OH-covered wurtzite CoO(0001) (5.7 bridging OH/nm²) as a model for the native oxide on Co, reaction HfCp(OMe)3 → Hf(C5H5)(OMe)2* + OMe* (HfCp(OMe)3 = (cyclopentadienyl)trimethoxohafnium), 1.40 nm² supercell, gas pressure 10 Pa
functional: transition-state theory on r2SCAN+rVV10
remark: this method missed its lab check on sticking probabilities; includes a rearrangement of the surface; other bonds change too; the product can fall back, so it assumes a further step that takes 1 s; the saddle may be that of another motion; with estimated vibrations
lg(r_net / s⁻¹) per site, competing pathways excluded, T = 150 °C: 1.1
lg(r_net / s⁻¹) per site, competing pathways excluded, T = 250 °C: 1.0
lg(r_net / s⁻¹) per site, competing pathways excluded, T = 350 °C: -1.2
lg(r_net / s⁻¹) per site, competing pathways excluded, T = 450 °C: -3.7